Calculated properties

We ran r2SCAN+rVV10 on Be1 C1 La2 O1 (I4mm) and found that its volume is 16.9 Å³/atom.
When elpasolite Rb2NaScF6 is calculated with r²SCAN, the volume is 15.7 Å³/atom.
We ran r2SCAN+rVV10 on Br3 K1 Mg1 (P6_3/mmc) and found that its volume is 29.7 Å³/atom.
When Ir3Si (I4/mcm) is calculated with r²SCAN, the volume is 13.7 Å³/atom.